Simulation summary

Calculations on Mg2Zn2S2SeTe in Pm with r2SCAN yield an atomic volume of 24.2 A^3/atom.
Calculations on IrNaK2H6 in Fm-3m (biaxial ε_∥ = +0.8%, (110) plane) with LDA yield an atomic volume of 12.3 A^3/atom.